Computed values

Pd3Au3Cu3In2Sn (P-1) was studied in GGA-PBEsol, where its cell volume per atom equals 15.8 Å³/atom. AgPd2Pt5 (Amm2, #38) was studied in r²SCAN, where its bulk modulus equals 219 GPa. Co4HfV3 (Im-3m) was studied in WC, where its magnetic moment equals 0.85 μB/atom. La2Se3 (R-3c) was studied in SOGGA, where its cell volume per atom equals 31.9 Å³/atom. Within SCAN, PtZnIn (F-43m) is found to have a density of electronic states g(E) within roughly 0.2 eV on either side of the Fermi level of 0.373 states/eV per atom and an avg. Fermi velocity vF of 10.72 10⁵ m/s. Mg5Au (P4/mmm) was studied in SCAN, where its formation energy from the elements equals -0.27 eV per atom. Ge3Si7 (R3m) was studied in GGA-PBEsol, where its S-wave velocity of the polycrystalline material equals 4.211 km/s and its Debye temperature from elastic constants equals 504.8 K. Within LDA, MgZnCd2Te4 (Pm) is found to have a formation energy from the elements of -0.48 eV per atom.